DFT results

crystal, symmetry, case, theory, remark, result
"SiH2CH3 adsorbed on the ScSi (010) face terminated by scandium and silicon (c axis shortest, b axis longest)", -, -, r2SCAN+rVV10//rev-vdW-DF2, the same calculation in rev-vdW-DF2 missed its lab check; the program warned about an electronic state, "formation energy (against CH4(g), SiH4(g) and H2(g)) -0.66 eV"
iridium (Ir), Fm-3m, "hop of a single Fe impurity into an adjacent Ir vacancy, 2.72 Å hop along (0, 0.5, 0.5) in fractional coordinates", PBEsol + a wind-force scattering model, the same calculation in r2SCAN missed its lab check; its sign is often wrong in transition metals, "electron-wind coefficient K, the wind's effective charge times the resistivity (negative if pushed along the electron flow) (current along the jump) 73 μΩ cm"
c-silicon, -, "Mg substitutional, charge 0, spin 1, about C3v symmetry, nucleus: Mg with 4 Si at 2.49 to 2.61 Å, part of the defect, 2.58 Å from the atom with the most spin", DD-PBE0 on HSE06 geometries, the isotropic part lacks core polarization, isotropic ²⁵Mg hyperfine coupling a 2.60 MHz; axial ²⁵Mg hyperfine coupling b (A∥ = a + 2b) 1.41 MHz
amorphous In2O3, -, "O atom (of a hydroxyl; neighbours In at 2.18 Å (which has 6 O), In at 2.23 Å (5 O), In at 2.36 Å (6 O); H at 0.984 Å; 0.98 Å from the defect) at interstitial H (charge +1; as a hydroxyl; nearest metals In at 2.5 Å, In at 2.6 Å, In at 2.9 Å, In at 3.1 Å and In at 3.3 Å)", r2SCAN with half a core hole, such values missed their lab check; a learned potential made the glass; the structure isn't a minimum in HSE06, shift of the onset of the O K-edge absorption (relative to the same atom without the defect) 2.14 eV; shift of the centroid of the O K-edge absorption (relative to the same atom without the defect) 1.24 eV
"threefold-coordinated Si atom with one dangling bond and three Si neighbours, near the interface between HfO2 and Si(001)", -, "0.6 Å into the Si from interface 1, the upper (001) face of Si against HfO2, total charge 0, reaction: among the atoms of Si• + HF, a step that breaks Si-Si, Hf-F and O-H and forms Si-F, Si-H and O-Hf", r2SCAN+rVV10, one path at one site in one model; an end point may not be fully relaxed; the path dips below its end; not checked against measurements, energy of the final state relative to the neutral dangling bond alone and HF in the gas -1.23 eV
reaction Ru(EtCp)(dmpd)* + H* → Ru(dmpd)* + EtCpH* on Ru(0001), -, "EtCpH: 1-ethylcyclopentadiene, dmpd: 2,4-dimethylpentadienyl", harmonic transition-state theory on rev-vdW-DF2, "this method missed its lab check on barriers; an adsorbed state has a lower form, perhaps behind a barrier; the path may rise further; only an estimate, as no saddle converged", "log10 of the forward rate constant in s⁻¹ (200 °C, per site at unit coverages) 3.7; log10 of the forward rate constant in s⁻¹ (300 °C, per site at unit coverages) 4.9; log10 of the forward rate constant in s⁻¹ (400 °C, per site at unit coverages) 5.8"
amorphous Si3N4 with 4.3 NH2 and 4.3 NH per nm², -, "reaction N-H* + Hf(OtBu)4 → N-Hf(OtBu)3* + tBuOH (Hf(OtBu)4 = tetrakis(tert-butoxo)hafnium) at a full inhibitor layer of acetylacetone (enol) (bound by Hacac + NH2* → C5H7O2* + NH3; 3.4 per nm²), less one molecule per cell,, 1.16 nm² cell", optB88-vdW//r2SCAN+rVV10, not checked against measurements; its edge-sharing tetrahedra may be unusually reactive; one patch of a glass that a learned potential made; the slab has a lower form, reaction energy (from the separated reactants to the adsorbed products) 2.19 eV; reaction energy (from the separated reactants to the separated products) 1.16 eV
Li2In, Cmcm, "relaxed using the r2SCAN functional, c the shortest axis and b the longest", r2SCAN + Boltzmann transport with a constant mean free path, this method missed its lab check, apparent carrier density from the size of the mean Hall coefficient at 295 K 2.42 ×10²² cm⁻³; Hall mobility at 295 K per nm of mean free path 1.63 cm²/(V s)
cleavage of adsorbed CH2CH into adsorbed C2H2 and one H adatom on the Si-terminated (021) face of TiSi2 in the C49 structure (lattice constants ordered a < c < b), -, -, optB88-vdW//rev-vdW-DF2, not checked against measurements, reaction energy (each species adsorbed separately) 0.19 eV
gas-phase oxidative addition Rh(EtCp) + NH3 → RhH(EtCp)(NH2), -, -, PBE0-D3(BJ)//ωB97X-D3(BJ), the same calculation in ωB97M-V missed its lab check on transition metals' reaction enthalpies, reaction enthalpy at 298 K -126.8 kJ/mol
BaZnSn, P63/mmc, r²SCAN geometry, r2SCAN+SOC, -, "product ρλ of resistivity and mean free path (constant mean free path, along a) 77.3 ×10⁻¹⁶ Ω m²; product ρλ of resistivity and mean free path (constant mean free path, along c) 194 ×10⁻¹⁶ Ω m²; product ρλ of resistivity and mean free path (constant mean free path, from the conductivity's mean over directions) 96.7 ×10⁻¹⁶ Ω m²"
adsorbed NH3 on Mo(110) with preadsorbed (CH3)3CN at 1.7 per nm², -, supercell area of 1.75 nm², optB88-vdW//rev-vdW-DF2, the same calculation in rev-vdW-DF2 missed its lab check on clean surfaces; the clean surface's cell may differ in width, change in adsorption energy from the clean surface (positive if weaker) 0.09 eV
vanadium disilicide (VSi2), P6222, "free-standing (0001) slab, 0.42 nm thick,, thickness of 2 atomic planes", r²SCAN, "magnetic here, unlike the bulk, perhaps spuriously", density of states at the Fermi level 0.143 states/(eV atom)
the reaction H2* → 2 H* on Ni-terminated δ-Ni2Si(100) (axes b < a < c), -, -, RPBE//rev-vdW-DF2, not checked against measurements, reaction energy (each species adsorbed separately) 0.01 eV
"methylated amorphous SiO2 (a model of SiOCH), with 2.8 Si-CH3 and 1.4 OH per nm², carrying the product of O-H* + Ru(cymene)(chd) → O-Ru(cymene)(chd·H)*", -, "reaction Ru(cymene)(chd·H)* + H2 → RuH(cymene)(chd·H)* + H* (with that H on an atom that held the fragment), surface cell area 1.45 nm²", r2SCAN+rVV10, not checked against measurements; a lower path may exist; one patch of a glass that a learned potential made; the slab may have a lower form, activation barrier (from the adsorbed state) 1.04 eV; transition-state energy (relative to the separated reactants) 0.96 eV
the gas-phase dissociation V(O)H3⁺ (rearranged) → VH3⁺ (rearranged) + O, -, -, ωB97M-V//ωB97X-D3(BJ), "not checked against measurements; unsure, as CCSD(T) disagrees; spin-contaminated; lacks the spin-orbit correction", dissociation energy at 0 K 5.61 eV
bilayer of MoSSe (Se-Mo-S from the bottom) on MoSe2 midway between AbA BcB and AbA CaC stacking, -, "stacking listed bottom to top, anions in uppercase, layers strained to a common in-plane lattice constant", rev-vdW-DF2 in Quantum ESPRESSO on VASP's geometries, not checked against measurements; sensitive to the choice of valence shells, energy relative to AbA BcB stacking 13.17 meV per unit cell
diamond (carbon), -, "Mg substitutional adjacent to a B substitutional, ground-state configuration in each charge state", HSE06, -, "relaxation volume (charge +1, Fermi level at the valence band top) 10.6 Å³; relaxation volume (charge +1, Fermi level at the conduction band bottom) 11.4 Å³; slope of the formation energy with tensile biaxial strain in the (001) plane (charge +1, Fermi level at the valence band top) -547 meV/%; slope of the formation energy with tensile strain under uniaxial stress along [110] (charge +1, Fermi level at the valence band top) -271 meV/%"
aqueous equilibrium [Ge(OH)5]⁻ + H3PO4 ⇌ [Ge(HPO4)(OH)3]⁻ + 2 H2O, -, "ligand, in any protonation state: phosphate", ωB97M-V/C-PCM//B3LYP-D4 with no outer waters, "not checked against measurements, and ωB97M-V/SMD's mean absolute error on binding constants is 8.1 log units", log10 of the equilibrium constant at 25 °C 11.1
zinc-blende indium phosphide, F-43m, C-on-In substitution, r2SCAN+rVV10, -, "unpaired electrons (charge +1) 0.0; unpaired electrons (charge 0) 1; unpaired electrons (charge -1) 0.0; local moment on the C atom (charge 0, in its PAW sphere) 0.33 μB"
adsorbed scandium atom on the Al/Sc-terminated (211) facet of Al3Sc in the cubic L1_2 phase, -, "ideal bulk truncation, energetically most favorable termination", RPBE + transition-state theory with r2SCAN vibrations, the same calculation in r2SCAN missed its lab check on pure metals' adatoms; a lower path may exist; uses lower magnetic states in which it wasn't relaxed, "log10 of the defect's own diffusion coefficient in cm²/s at 300 °C (across [01-1]) -13.2; log10 of the surface mass-transport diffusivity δD in cm³/s at 100 °C (across [01-1], stoichiometric crystal) -44.8; log10 of the surface mass-transport diffusivity δD in cm³/s at 300 °C (across [01-1], stoichiometric crystal) -32.1; log10 of the surface mass-transport diffusivity δD in cm³/s at 400 °C (across [01-1], stoichiometric crystal) -28.6"
4H-SiC, P63mc, "interstitial C next to interstitial O, 4H polytype, charge +1, spin 1/2, about Cs symmetry", PBEsol on HSE06 geometries, -, net spin on all the C atoms 0.74 electrons; net spin on all the O atoms 0.01 electrons; net spin on all the Si atoms 0.26 electrons
(100) surface of HfF4, -, "reaction Hf* + 4 F* + 3 HBr(g) → Hf vacancy + HfFBr3(g) + 3 HF(g) at a top Hf atom (originally bonded to 6 F), 1.52 nm² supercell", ωB97M-V//r2SCAN+rVV10, r2SCAN+rVV10 missed its lab check on which materials etch, overall reaction energy per atom removed 4.25 eV
non-crystalline In–Ga–Zn oxide with [In]:[Ga]:[Zn] = 5:1:3, -, "In atom (bonded to 5 O; to 6 O without the defect; 2.56 Å from the defect) at an O vacancy holding two H (charge +2; as one H on metal and a hydroxyl; the missing O was bonded to 3 In and 1 Zn; nearest metals In at 2.1 Å, In at 2.1 Å, In at 2.6 Å, Zn at 2.7 Å and In at 3.6 Å)", LAK on r2SCAN geometries, "such values missed their lab check, which had only other elements; a learned potential made the glass; includes a lasting rearrangement of the glass; the sign means little, as η is near 1", quadrupole coupling C_Q of ¹¹⁵In -157 MHz